Computed values

ωB97M-V/SMD//B3LYP-D4 predicts that the aqueous oxidation of the Si-As bond of SiH2(OH)-AsH2 (a cluster model of arsenic-doped silicon) by H2SO5 (3 additional explicit water molecules, 1 M preassociated etchant, stepwise oxidation) (remark: this method missed its lab check; the change with temperature is unreliable; B3LYP-D4 and ωB97M-V disagree, so the saddle may be misplaced) has a Gibbs energy barrier at 80 °C (largest rise from the reactants or any minimum reached first) of 99.1 kJ/mol, a log10 of the Eyring rate per bond in s⁻¹ (80 °C, 1 mol/L of preassociated etchant) of -1.8, a Gibbs energy barrier at 130 °C (largest rise from the reactants or any minimum reached first) of 108.0 kJ/mol and a log10 of the Eyring rate per bond in s⁻¹ (130 °C, 1 mol/L of preassociated etchant) of -1.1.